Calculated properties

Calculations on the reaction Hacac* → acac* + H* on Al/Cu-terminated θ-CuAl2(101) (Hacac: acetylacetone (enol), acac: acetylacetonate) with harmonic transition-state theory on RPBE//rev-vdW-DF2 (remark: the reactant is unbound in this method, so this means little) yield a base-10 logarithm of the forward reaction rate constant in s⁻¹ at 200 °C of 13.0, a base-10 logarithm of the forward reaction rate constant in s⁻¹ at 300 °C of 13.1 and a base-10 logarithm of the forward reaction rate constant in s⁻¹ at 400 °C of 13.1.

Calculations on SiH3CH3(ads) → CH3(ads) + SiH3(ads) on the Si-terminated (111) surface of CoSi2 at a PF3 precoverage of 1.8 nm⁻² (1.12 nm² cell) with harmonic transition-state theory on rev-vdW-DF2 (remark: this method missed its lab check on clean surfaces' barriers) yield a base-10 logarithm of the forward reaction rate constant in s⁻¹ at 200 °C of -5.6, a base-10 logarithm of the forward reaction rate constant in s⁻¹ at 300 °C of -2.6, a base-10 logarithm of the forward reaction rate constant in s⁻¹ at 400 °C of -0.5, a lg(k_rev/s⁻¹) at 300 °C, site-normalised, unit coverages of -6.5 and a common logarithm of the reaction probability per surface collision from the gas phase at 300 °C, layer blocking not included of -14.7.